Computed values

DFT (r2SCAN) predicts that Si at the coincidence interface of Ru(0001) with N-terminated TiN(111) (most stable site, one solute atom per 1.01 nm², matched at 16:13 surface cells, rotated by 13.9°, TiN strained by 0.3% and 0.3%) (remark: an idealized interface, with no sites tried inside the TiN) has a nearest N neighbor distance of the Si solute of 1.80 Å, a Bader charge of solute Si of 1.01 e and a Voronoi polyhedral volume of the Si solute atom of 12.6 Å3.